First-principles data

With r²SCAN, we obtain for an O atom (bonded to 2 Ga and 1 Zn; 3.23 Å from the defect) at an O vacancy (charge +2; the missing O was bonded to 2 Ga and 1 Zn; nearest metals Ga at 2.5 Å, Zn at 2.7 Å, Ga at 2.7 Å, Ga at 2.9 Å and Ga at 3.1 Å) in amorphous In-Ga-Zn oxide (In:Ga:Zn = 1:2:1) (remark: not checked against measurements; a learned potential made the glass; without the cell's charged background, about 0.2 eV higher per unit of positive charge; with the core hole its sign may differ) an initial-state O 1s binding energy relative to the average for oxygen in the defect-free film of -0.08 eV and an initial-state O 1s core-level binding energy shift relative to the same atom in the defect-free structure of 0.04 eV. Calculations on the reaction Pb* + F* + H2(g) → PbH* + HF(g) at a top Pb atom (originally bonded to 7 F) on β-PbF2 (111) facet (simulation cell with a 1.35 nm² cross-section parallel to the surface) with ωB97M-V//r²SCAN+rVV10 (remark: not checked against measurements; may include a rearrangement of the surface) yield a reaction energy of ligand uptake of 1.67 eV. With r²SCAN, we obtain for an O atom (neighbours Ga at 1.81 Å (which has 4 O), Ga at 1.86 Å (4 O), Zn at 1.99 Å (4 O)) in amorphous Ga-Zn mixed oxide with a molar Ga-to-Zn ratio of 2:1 (defect-free quenched configuration #6) (remark: not checked against measurements; a learned potential made the glass) an initial-state O 1s binding energy relative to the average for oxygen in the defect-free film of 0.11 eV. Calculations on gaseous InMe(OtBu) (name: (tert-butoxo)(methyl)indium) with binary-encounter-Bethe (BEB) theory on G0W0 levels//ωB97X-D3(BJ) (remark: not checked against measurements) yield a total electron impact ionisation cross-section at 50 eV of 20.6 Å², a total electron impact ionisation cross-section at 70 eV of 21.8 Å², a total electron impact ionisation cross-section at 100 eV of 21.3 Å², a total electron impact ionisation cross-section at 200 eV of 17.1 Å², a total electron impact ionisation cross-section at 500 eV of 10.2 Å² and a total electron impact ionisation cross-section at 1000 eV of 6.25 Å². Calculations on an O atom (bonded to 3 In and 1 Ga at 1.93 to 2.26 Å) in amorphous In-Ga-Zn-O (In:Ga:Zn = 4:1:1) (defect-free quenched configuration #5) with r²SCAN with semicore states (remark: such values missed their lab check; a learned potential made the glass) yield a ¹⁷O quadrupolar coupling constant C_Q of -2.34 MHz. With ωB97M-V//ωB97X-D3(BJ), we obtain for the vapor-phase conversion of Mo(CH3)3Cl2 and Al(CH3)3 into Mo(CH3)4Cl and Al(CH3)2Cl by exchange of ligands an Eckart tunneling correction factor for the highest transition state at 100 °C of 1, an Eckart tunneling correction factor for the highest transition state at 200 °C of 1, an Eckart tunneling correction factor for the highest transition state at 300 °C of 1 and an Eckart tunneling correction factor for the highest transition state at 400 °C of 1. Calculations on the N-terminated rock-salt TaN(111) / hcp Ru(0001) junction (layers listed bottom to top, 3:4 commensurate supercell, up to 0.2% strain, close-packed directions misaligned by 30° between successive crystals) with LAK + Landauer transport (remark: the same calculation in r2SCAN missed its lab check on sharp joins of pure metals; an idealized interface; a layer is distorted or partly rebuilt) yield a specific resistance (resistance × area) of 7.44 fΩ m², an average reflection probability for electrons incident from the lower TaN of 92.6 %, a mean reflection coefficient for electrons arriving from the top Ru layer of 92.6 % and a Landauer G/A of 0.1244 ×10¹⁵ S/m². Calculations on Cl on O's site next to N on O's site in monoclinic ZrO2 (space group P21/c) (charge +3, spin 1/2, on the O site with 3 Zr at a mean 2.09 Å and the O site with 3 Zr at a mean 2.09 Å, about C1 symmetry, nucleus: N with 1 O at 1.37 Å and 2 Zr at 2.15 to 2.26 Å, part of the defect and with the most spin) with DD-PBE0 on HSE06 geometries yield an isotropic hyperfine parameter A_iso of ¹⁴N of 29.9 MHz, a ¹⁴N anisotropic hyperfine constant b (A∥ = a + 2b) of 38.9 MHz, an e²Qq/h (¹⁴N) of -6.72 MHz and a Voronoi spin population of the atom of 0.755 electrons. With r²SCAN + one-dimensional multiphonon theory with HSE06 coupling, we obtain for the Fe-Sn pair (FeGa–SnGa) in wurtzite gallium nitride (total magnetic moment 5 μB for q = +1 and 4 μB for q = 0, metastable configuration at q = 0) (remark: other routes probably dominate; such values missed their lab check badly, and real capture can be far faster) a direct multiphonon-emission cross section for conduction-band electron capture at 300 K, q = +1 of 2.4e-15 cm². With LAK ΔSCF on r²SCAN geometries, we obtain for the O atom (of those within 4 Å) whose 1s level changes most at an O vacancy (charge 0) in low-density amorphous structure of InGaZnO4 at 5.24 grams per cubic centimetre (remark: not checked against measurements; a learned potential made the glass; some sites aren't minima in HSE06; some sites include a lasting rearrangement of the glass) a mean O 1s binding energy of 33 sites minus that of all O atoms in the defect-free film of 0.05 eV, a lowest O 1s core-level shift among 33 sites, relative to the mean O 1s binding energy of the defect-free film of -0.81 eV, a ΔBE(O 1s) relative to the O mean in the defect-free film (max of 33 sites) of 0.90 eV and a 1σ spread of the O 1s core-level binding-energy shift over 33 sites of 0.45 eV. With r²SCAN, we obtain for an O atom (bonded to 1 Ga and 2 Zn; 3.72 Å from the defect) at interstitial H (charge +1; as a hydroxyl; nearest metals Zn at 2.3 Å, Ga at 2.3 Å, Zn at 2.4 Å, Ga at 2.6 Å and Ga at 2.6 Å) in amorphous Ga-Zn mixed oxide with a molar Ga-to-Zn ratio of 1:1 (remark: not checked against measurements; a learned potential made the glass; without the cell's charged background, about 0.2 eV higher per unit of positive charge; with the core hole its sign may differ) an initial-state O 1s binding energy relative to the average for oxygen in the defect-free film of -0.22 eV and an initial-state O 1s core-level binding energy shift relative to the same atom in the defect-free structure of 0.25 eV. With HSE06, we obtain for the In-O pair (In_Ga–O_i) in beta-gallium oxide (charge -1, spin 1/2, on the Ga site with 6 O at a mean 2.00 Å, about C1 symmetry, nucleus: O with 2 Ga at 2.02 to 2.10 Å, 2 O at 2.15 to 2.16 Å and 1 In at 2.29 Å, part of the defect and with the most spin) (remark: this charge is never the stable one) an oxygen-17 hyperfine interaction tensor eigenvalue closest to zero of 73.2 MHz, an intermediate-magnitude principal value of the ¹⁷O hyperfine tensor of 74.0 MHz, a ¹⁷O principal hyperfine coupling constant (largest in magnitude) of -262 MHz and a core spin-polarisation contribution to A_iso(¹⁷O) of 97.9 MHz. Calculations on H2O* dissociation to OH* and H* on the Mo(110) surface with 2.3 preadsorbed EtCp ligands per nm² (1.75 nm² of surface per periodic cell) with rev-vdW-DF2 yield a breaking O-H bond distance at the TS of 1.19 Å, a magnitude of the imaginary frequency at the transition state in the rigid-slab approximation of 1124 cm⁻¹, a Q_ads^TS (Bader, net) of -0.38 e and a ZPE difference between transition state and initial state of -0.17 eV. With r²SCAN-D4/SMD//B3LYP-D4, we obtain for cleavage of the Si-Si linkage in the Si:C cluster model SiF3-SiH2CH3 by aqueous HF2⁻ (3 additional explicit water molecules, 1 M etchant, associative mechanism) (remark: this method missed its lab check) a Gibbs free energy of the first transition state (Si-F bond formation) relative to the separated reactants at 25 °C of 15.4 kJ/mol, a relative Gibbs energy of intermediate 1 (adduct, 25 °C, separated reactants = 0) of -16.3 kJ/mol, a G_rel of the second TS (H transfer and Si–F bond formation, 25 °C, zero at the isolated reactants) of 8.7 kJ/mol, a Gibbs free energy change from the separated reactants to the second intermediate, an adduct, at 25 °C of 2.8 kJ/mol, a Gibbs energy of the third transition state relative to the separated reactants (Si-Si breaks and 2 H transfers, 25 °C) of 57.5 kJ/mol and a ΔG of the product complex vs. separated reactants (25 °C) of -150.3 kJ/mol. With r²SCAN molecular dynamics, we obtain for the recoil ejection of F from the surface of fluorinated bixbyite In2O3(111), with 10.1 F per nm² (kick along the outward normal to the F atom, which has 1 F-In bond to the surface and is outermost, 1.78 nm² cell at 0 K) (remark: not checked against measurements) a recoil ejection threshold of 4.22 eV and a ratio of the recoil energy threshold to the removal energy with atoms held fixed of 0.98. With rev-vdW-DF2, we obtain for the reaction SiH3Cl* → SiH3* + Cl* on Si-terminated NbSi2(10-12) precovered with 9.1 Cl per nm² (1.53 nm² cell) (remark: this method missed its lab check on clean surfaces' barriers; the layer has a lower arrangement that the search missed; the barrier may be too high, as the path starts above the reactants' lowest state; the surface itself rearranges; counts from the reactant's rearranged layer; the top may be too high, as its layer is in a higher form than the reactant's; the search may have missed a lower arrangement of the layer; may include a further rebuilding of the surface; it binds differently on the clean surface) a ΔΔE_TS (covered − clean, each vs. gas phase) of 2.95 eV. Calculations on Fe replacing Si (FeSi) in hafnium silicate (space group I41/amd, tetragonal) with r²SCAN yield a d_min(Fe–O), q = +2 of 1.65 Å, an off-center displacement of Fe (charge state +2) of 0.00 Å, a d_min(Fe–O), q = +1 of 1.70 Å, an off-center displacement of Fe (charge state +1) of 0.00 Å, a d_min(Fe–O), q = 0 of 1.75 Å and an off-center displacement of Fe (charge state 0) of 0.00 Å. With r²SCAN + transition-state theory, we obtain for a-In-Sn-Zn-O (In:Sn:Zn = 3:1:2) containing an H_i defect (averaged over samples) (remark: a learned potential made the glass; the activation energy is too high, to judge by measurements on In-Ga-Zn oxides) an activation energy of the defect diffusion coefficient, charge +1, 100–400 °C of 1.08 eV. With CCSD(T) with measured sublimation enthalpies and rev-vdW-DF2's formation energy of the solid, we obtain for the reaction 3 Al(CH3)3(g) + 1/2 [ScCl3]2(g) → Al3Sc(s) + 3 C2H6(g) + 3 CH3Cl(g) a ΔHr at 298 K of 2.93 eV. Calculations on the gas-phase reaction HfCpCl3 + SiCl(OSiH3)3 → HfCl4 + Si(OSiH3)3(cyclo[CHCHCHCHCH]) (second reactant: a molecular model of a chloride; surface modeled: silica) with transition-state theory with Eckart tunneling on ωB97M-V//ωB97X-D3(BJ) (remark: not checked against measurements) yield a common logarithm of the high-pressure limiting rate coefficient in cm³ molecule⁻¹ s⁻¹ at 100 °C of -46.1, a common logarithm of the high-pressure limiting rate coefficient in cm³ molecule⁻¹ s⁻¹ at 200 °C of -40.1, a common logarithm of the high-pressure limiting rate coefficient in cm³ molecule⁻¹ s⁻¹ at 300 °C of -36.1 and a common logarithm of the high-pressure limiting rate coefficient in cm³ molecule⁻¹ s⁻¹ at 400 °C of -33.3. With PBEsol, we obtain for the band of the bend of CH bonded to two C, Pt and Ru (mixed with the twist of CH2 bonded to C and Ru; the 3rd highest in wavenumber of 8 such; one mode per cell) at the reacting site after the step Pt(MeCp)Me3 → C9H15Pt* + H* (Pt(MeCp)Me3 dissociates at a C-H bond of the ring's methyl) on bare Ru(0001) (1.0 nm² cell) (remark: not checked against measurements; the product may have lower forms) an IR band intensity per simulation cell (electric field along the surface normal) of 0.0 km/mol. Calculations on the reaction Ge-S + H2 → Ge-H + H-S of one molecule with one Ge-S bond in a-GeS2 (one bond chosen for a low-lying TS, d(Ge–S) = 2.33 Å, ∠Ge–S–Ge = 76° and 81° from this bond, 4 S on the attacked Ge, 3 Ge on the leaving S) with transition-state theory on r²SCAN+rVV10 (remark: not checked against measurements; a learned potential made the glass; may be several orders of magnitude too high; a higher saddle may lie on the way; no tunnelling or back reaction) yield a log₁₀ k (k in s⁻¹, from the reactant complex, 25 °C) of -0.7 and a log10 of the number of reactions per bond per second at 25 °C when equilibrated with the gas at 1 bar of -4.0. With r²SCAN+rVV10, we obtain for the reaction Ge-Se + HF → Ge-F + H-Se of one molecule with one Ge-Se bond in a-GeSe (cleavage of one 2.37 Å bond selected for a low-lying TS, attacked Ge coordinated to 2 Se and 2 Ge, departing Se to 2 Ge, bond angle 113° at that Se) (remark: not checked against measurements; a learned potential made the glass) an energy of the pre-reaction complex relative to the gas-phase molecule and the bare glass of -0.38 eV. With RPBE//r²SCAN+rVV10, we obtain for the reaction F* + H* → HF(g) (recombinative desorption) at the two atoms of one dimer (C-F and C-H) on otherwise H-covered diamond(001)-2×1 (1.01 nm² cell) (remark: r2SCAN+rVV10 missed its lab check on barriers) an E_act of 3.03 eV and a reverse barrier from the adsorbed products of 0.75 eV. With rev-vdW-DF2//r²SCAN+rVV10, we obtain for the etch step ClF3(g) → ClF2 (on 2 In) + F (on 1 P) (ClF3 breaking its Cl-F bond) on bare InP(110) (1.47 nm² cell) (remark: not checked against measurements) a product energy with respect to the separated reactants of -4.54 eV. With r²SCAN+rVV10 on rescaled PBEsol geometries, we obtain for adsorbed H* on the (111) facet of rhodium (space group Fm-3m, cubic) (unreconstructed vicinal (332), close-packed B-type steps (triangular microfacet), terrace width 12.3 Å, one H per 8.0 Å of step length, H in an fcc site at the step, bound to 2 step-edge and 1 terrace Rh) (remark: not checked against measurements; run without spin, though the metal is nearly magnetic) an energy relative to the most stable terrace site of -0.03 eV. Calculations on the Ca-Hf pair (CaAl–HfAl) in α-alumina (space group R-3c, rhombohedral) (charge +1, spin 1/2, about C1 symmetry, nucleus: Al with 6 O at 1.84 to 1.97 Å, 1.87 Å from the atom with the most spin) with PBEsol on HSE06 geometries yield an aluminum-27 nuclear quadrupole coupling eQV_zz/h of 1.41 MHz and a Voronoi spin population of the atom of -0.003 electrons. Calculations on an ordered monolayer of the thiol C7H8S (R-SH → RS* + H*, R = benzyl, H* on a surface anion) on unpassivated (110) face of rutile-structured TiO2 with optB88-vdW on rev-vdW-DF2 geometries (remark: not checked against measurements; sensitive to the slab's thickness; a small difference, which magnifies errors; at one density or more, not every molecule is bonded to the surface; at one density or more, protons moved, so the layer isn't quite the equation's product) yield an incremental reaction energy per added molecule (3.49 → 5.23 nm⁻², negative if exothermic) of -0.5 eV. With PBE0-D3(BJ)//ωB97X-D3(BJ), we obtain for the formation of Mo(GeH3O)(OH)Cl2 from MoO2Cl2 and GeH4 via gas-phase addition (remark: not checked against measurements) a heat of reaction ΔH at 298 K of -21.2 kJ/mol. With HSE06 on r²SCAN+rVV10 geometries, we obtain for Ca-doped tetragonal (P42/nmc) ZrO2 with Ca on 6.25% of cation sites and compensating vacancies on 3.12% of O sites (lattice-matched to the polar phase's (001) plane under 0% biaxial strain, own minimum-energy orientation, cation disorder from a single Zr30Ca2O62 SQS) (remark: the same calculation in r2SCAN+rVV10 missed its lab check; the polar phase is strongly distorted; the tetragonal cell is distorted, and is tetragonal only on average) a relative energy (polar Pca2_1 film = 0) of -4.6 meV per formula unit. With PBEsol, we obtain for Ni/W(110) (single adatom, 1.5% biaxial tensile strain) (remark: the same calculation in r2SCAN+rVV10 missed its lab check on metal adatoms) an adatom adsorption energy, E_ads = E(slab+atom) − E(slab) − E(atom) of -5.485 eV. With r²SCAN+rVV10, we obtain for a neutral Zn atom on In's site in InN(0001)-(2×2)-In_ad, clean surface (cell cross-section 1.30 nm² parallel to the surface) (remark: includes a rearrangement of the surface; the polar slab has an unscreened field; the reference's carrier lies at the surface, so it depends on that one's depth) a mean length of the Zn atom's bonds to the host (in the top atomic layer (a site that bears an adatom)) of 1.98 Å.